Calculations on Ba2Pt4Sb3As (space group P-4m2) with r2SCAN meta-GGA yield an E_f of -0.88 eV per atom.